DFT results

[PBEsol + non-self-consistent spin-orbit coupling on rescaled r2SCAN geometries] AuAl2 (purple plague) (Fm-3m), free-standing (100) slab, 1.7 nm thick,, 11-layer slab, Al-terminated on both sides: DOS at EF = 0.409 states/(eV atom)
[DFT-r2SCAN] Al3Sc (scandium trialuminide) (Pm-3m), free-standing (110) slab, 1.3 nm thick,, 9 atomic planes, Al termination on each side, ordered O adsorption on the top surface at 4.2 atoms nm⁻²: Fermi-level DOS normalized per conductor atom = 0.417 states/(eV atom)
[LDA on PBEsol geometries] MoSi2 (I4/mmm), antisite disorder, long-range order parameter 0.76, where 1 is ordered and 0 random, begun with parallel moments (remark: run without spin, though such a defect may be magnetic; relaxed without spin): DOS at EF = 0.30 states/(eV atom), total energy per atom referenced to the perfect lattice = 0.293 eV atom⁻¹
[RPBE on rescaled r2SCAN geometries] TiSi2 (titanium disilicide) (Fddd), free-standing (111) slab, 1.24 nm thick,, a < b < c setting, 20 atomic layers, Si-terminated on both faces with the cut 0.28 Å above the next Si layer, ordered Cl adlayer of 4.4 atoms/nm² on the top face: Fermi-level DOS normalized per conductor atom = 0.536 states/(eV atom)
[LDA on PBEsol geometries] Cu (copper) (Fm-3m), magnesium atoms randomly occupying copper lattice sites, concentration of 5.8 per 100 host sites: DOS at EF = 0.29 states/(eV atom)
[DFT-PBEsol] Ir (iridium) (Fm-3m), rhodium atoms randomly occupying iridium lattice sites, concentration of 25.0 per 100 host sites: DOS at EF = 0.92 states/(eV atom)
[PBEsol on rescaled r2SCAN geometries] Al3Pd2 (P-3m1), free-standing (0001) slab, 2.06 nm thick,, 20 atomic layers, Al termination top and bottom, bulk-truncated d12(Al–Pd) = 1.02 Å: DOS at EF = 0.202 states/(eV atom)
[DFT-r2SCAN] TaSi2 (P6222), free-standing 0.78 nm thick (10-10) film, 11 atomic layers, both faces Si-terminated and cut 0.66 Å above the next Si layer: DOS at EF = 0.377 states/(eV atom)